First-principles data

Al2CoNi in #123 (at 4 GPa) was studied in MEAM (force field) (remark: doubtful: it relaxed to a cell whose proportions differ from the given one's by over 8%), where its lowest optical phonon frequency at Γ (imaginary shown as negative) equals 150.6 cm⁻¹.
CaO2Zn in #115 was studied in rigid-ion Morse (force field) (remark: doubtful: it relaxed to a cell whose proportions differ from the given one's by over 8%), where its lowest optical phonon frequency at Γ (imaginary shown as negative) equals 149.7 cm⁻¹.
InLiO2 in #92 was studied in PBEsol, where its lowest optical phonon frequency at Γ (imaginary shown as negative) equals 44.75 cm⁻¹, its mean high-frequency relative permittivity equals 3.901 and its long-wavelength refractive index n_∞ averaged over polarisation directions equals 1.975.
AlGaInSb3 in #156 was studied in PET-OMAD-S (machine-learned potential), where its lowest optical phonon frequency at Γ (imaginary shown as negative) equals 24.33 cm⁻¹.